Computed values

Ta2LiNaS4 (P-3m1)
functional: r2SCAN meta-GGA
lattice constant a: 3.370 Å
lattice constant c: 13.55 Å
density: 6.481 g/cm³
mean distance to the nearest neighbour: 2.539 Å
shortest distance between two atoms: 2.494 Å

K2ScRuO6 (Fm-3m, No. 225), potassium-site rubidium, 1 in 8
functional: DFT-LDA
substitution energy: 0.24 eV

Cr2Ti2C3 (C2/m), (110) surface, 11.3 Å thick
functional: HSE06 hybrid DFT
remark: doubtful: it includes the strain energy of another functional's geometry
surface energy: 2.99 J/m2

high-temperature hexagonal Al2BaO4, P at the O position (P_O) (5-fold site), substitution level 1/24
functional: DFT (PBEsol)
calculated widest gap near the Fermi level: 2.736 eV
expt.: undoped Al2BaO4 (P63): band gap = 5.8 eV (approximate)

Zr3C2O (C2/m)
functional: HSE06 hybrid DFT
density of states within about 0.4 eV of the Fermi level: 0.214 states/eV per atom

FeYGe2 (R-3m), (11-20) surface, 8.0 Å thick
functional: HSE06 hybrid DFT
remark: not the ground state
calculated band gap: 0.00 eV

NiCs2As2 (C2/c), P at the As position (P_As), substitution level 1/12
functional: HSE12s
remark: doubtful: the step to a band edge, which was taken from another method's bands, may not hold here
calculated widest gap near the Fermi level: 1.890 eV
calculated gap between filled and empty levels: 1.890 eV

gamma-MnO2 (C2/m), (001) surface, 15.0 Å thick
functional: HSE06 hybrid DFT
remark: not the ground state
largest spin moment on one atom: 2.769 μB

Zn2MgS3 (I-4m2), (100) surface, 7.7 Å thick
functional: HSE06@PBE
calculated smallest direct gap: 3.860 eV

NaFrH2 (P4/nmm), (100) surface, 4.5 Å thick
functional: HISS
calculated band gap: 3.96 eV

InAgS2 (Pmn21), (100) surface, 10.3 Å thick
functional: r2SCAN meta-GGA
electron affinity: 4.61 eV

CrSCl (P3m1), 2D sheet, 2-layer slab
functional: DFT-LDA
cleavage energy: 0.16 J/m2